First-principles data

Compound & Space group & Case & experimental value & Theory & Remark & Result \\
\hline
In4Te3 & Pnnm & interstitial N & - & a hydrogen-like model (on r²SCAN+rVV10's band mass) & a hydrogen-like estimate & acceptor CTL w.r.t. VBM 0.00 eV; min(E$_T$ − E$_V$, E$_C$ − E$_T$) for the deepest defect level 0.00 eV \\
BaBiO$_2$(NO$_3$) & Cm & - & - & DFT (r2SCAN) & - & volume per atom 16.6 Å^3/atom \\
Ca2BeP2 & Cmc21 & (130) surface & - & the study of adsorption in HSE06+D4 (starting from r²SCAN's structures) & - & HSE06+D4 adsorption energy of oxygen -0.46 eV; HSE06+D4 adsorption energy of sulfur -1.21 eV; HSE06-D4 adsorption energy of O relative to that of S 0.743 eV \\
(221)-oriented Pd$_5$Hg$_3$ surface & Cmmm & - & - & DFT (r2SCAN) & - & hydrogen adsorption energy calculated with the r²SCAN functional -0.64 eV; sulfur adsorption energy calculated with the r²SCAN functional -1.297 eV; E$_{ads}$(H) − E$_{ads}$(S) (r2SCAN) 0.66 eV \\
Hg$_7$Cd$_8$PtTe$_8$S$_8$ & P1 & no spin & - & r²SCAN+rVV10 & - & heat of formation -0.36 eV/atom \\
MgAl$_{30}$N$_{32}$Po & P$\bar{4}$3m & no spin & - & DFT (r2SCAN) & - & volume per atom 10.7 Å^3/atom \\
BaSr$_2$In$_6$O$_{12}$ & P$\bar{6}$ & - & - & hybrid DFT (HSE06) & - & heat of formation -1.97 eV/atom \\
Sc3SiS2 & C2/m & (10-1) surface & - & DFT (r2SCAN) & - & surface energy per unit area 0.73 J/m^2 \\
Si$_{53}$C & F$\bar{4}$3m & - & - & hybrid DFT (HSE06) & - & magnetization M 0.00 μB per atom \\
Sr$_3$ZnV$_{12}$O$_{32}$ & Cm & - & - & hybrid DFT (HSE06) & the magnetic order is undecided & magnetization M 0.08 μB per atom \\
Ag2AlBS4 & I-4 & - & - & r²SCAN+rVV10 & - & closest approach in energy of the next band to the lowest conduction band in the vicinity of the CBM 0.04 eV; m*$_e$ along the lightest axis 0.29 mₑ; electron effective mass in the heaviest direction 0.33 mₑ; absolute CBM offset between spin channels 0.00 eV; energy separation to the next conduction band at the CBM 0.06 eV; minimum VB1–VB2 splitting over states near the VBM 0.40 eV \\
(11$\bar{2}$0)-oriented C40 niobium disilicide surface & P6$_2$22 & - & - & DFT (r2SCAN) & - & surface energy per unit area 2.18 J/m^2 \\
LaPS & Pnma & - & - & hybrid DFT (HSE06) & - & magnetization M 0.00 μB per atom \\
LiHfON & P4/mmm & - & - & r²SCAN+rVV10 & - & heat of formation -2.41 eV/atom \\
TiCd & P4/nmm & - & - & DFT (PBEsol) & - & heat of formation -0.08 eV/atom \\
Hf2CuAs & P21/m & - & - & r²SCAN+rVV10 & - & bulk modulus K 158 GPa \\
Ge2SiS6 & Ibam & - & - & DFT (r2SCAN) & - & volume per atom 24.1 Å^3/atom \\
BiSb$_3$Se$_6$ & P2$_1$/m & - & - & r²SCAN+rVV10 & - & shear modulus 10 GPa; E-modulus 26 GPa \\
InWO$_4$ & P$\bar{3}$m1 & - & - & DFT (r2SCAN) & - & bulk modulus K 38 GPa \\
Bi$_4$GeS$_7$ & C2/m & against: CdTe & - & G₀W₀@r²SCAN & - & theoretical fundamental band gap from G₀W₀ 1.10 eV \\
Bi$_3$PtGe$_6$O$_{18}$ & P1 & - & - & DFT (r2SCAN) & - & theoretical density 6.26 g/cm3; decomposition energy (negative if stable) 117 meV/atom; cohesive energy E$_c$ 4.59 eV/atom \\
(001)-oriented Y$_3$BiS$_6$ surface & P2$_1$/m & - & - & DFT (r2SCAN) & - & surface energy per unit area 0.54 J/m^2 \\
(110)-oriented AgCd$_2$AlS$_4$ surface & Pmn2$_1$ & - & - & DFT (r2SCAN) & - & E$_{vac}$ − E$_{VBM}$ (semilocal DFT) 6.31 eV; semi-local DFT electron affinity (EA) 4.32 eV \\
hexagonal manganese antimonide & - & - & ordered moment 3.3 μB (powder, for Mn, 293 K, form factor extrapolated to H = 0, neutron diffraction), saturation magnetisation 0.892 T (298 K) & DFT (r2SCAN) & - & largest local moment 3.90 μ_B; saturation magnetic polarisation J$_s$ 1.00 T; absolute value of the spin polarization at E$_F$ 5 %; E(lowest non-FM order) − E(FM) 80 meV per magnetic atom \\